Computed values

Q: What does transition-state theory on ωB97M-V//r2SCAN+rVV10 give for dimethylbis(methylcyclopentadienyl)hafnium adsorbed on a full inhibitor layer of (dimethylamino)trimethylsilane (bound by SiMe3(NMe2) + H* → SiC3H9* + C2H7N; 2.8 per nm²), less one molecule per cell, on a-SiO2 (4.1 OH/nm²) (supercell area of 1.45 nm²) (remark: not checked against measurements; one patch of a glass that a learned potential made; the slab has a lower form; with estimated vibrations)?
A: The Arrhenius activation energy E_a,des for desorption of the intact molecule, T = 250 °C is 0.83 eV, the log10 of the molecular desorption rate constant in s⁻¹ at 150 °C is 8.5, the log10 of the molecular desorption rate constant in s⁻¹ at 250 °C is 10.4 and the log10 of the molecular desorption rate constant in s⁻¹ at 350 °C is 11.7.